Calculated properties

| crystal | symmetry | case | theory | remark | result | observed |
|---|---|---|---|---|---|---|
| Rb2FeI4 | #4 | - | HSE | - | computed E_LUMO − E_HOMO 3.331 eV; highest spin moment of any atom 3.568 Bohr magnetons | - |
| Th3P4-type zirconium(IV) nitride | - | - | WC | - | computed bandgap energy 0.63 eV | band gap = 1.6 eV (cubic Th3P4 type, direct; spectroscopy combined with theory, soft X-ray spectroscopy) |
| tetragonal lead titanate | - | silver at the titanium position (AgTi), 1 out of 8 | HSE | doubtful | total spin magnetic moment of the cell 0.500 Bohr magnetons; highest spin moment of any atom 0.329 Bohr magnetons | - |
| Nb2Pd9Bi | #123 | - | GGA-PBEsol | - | density of states within about 0.4 eV of the Fermi energy 0.731 states/eV per atom | - |
| IrPdSi2 | #26 | - | MACE-MPA-0 (machine-learned potential) | - | bulk modulus 170 GPa | - |
| Sc4RhZnGa2 | R-3m | - | r²SCAN | - | unit-cell edge length a 4.679 angstrom; c 22.85 angstrom | - |
| Na2CdGeO4 | #82 | - | HSE | - | computed bandgap energy 3.80 eV | - |
| FeIr5 (010) surface | #8 | 6.8 Å thick film | GGA-PBEsol | - | electron work function 4.90 eV | - |
| W2S3Te | #10 | - | rev-vdW-DF2 | - | average volume per atom 20.0 Å³ per atom | - |
| Sc6Ru5 | #71 | - | AM05 | - | density of states within about 0.4 eV of the Fermi energy 0.749 states/eV per atom | - |
| Ag2Al (110) surface | #15 | 8.2 Å thick film | HSE | doubtful: a label or description may not fit the structure that was computed | electron work function 4.20 eV | - |
| MnPt3Cu (010) surface | #63 | 9.2 Å thick film | r2SCAN+rVV10 | not the ground state | magnetic moment per atom 0.89 μB/atom | - |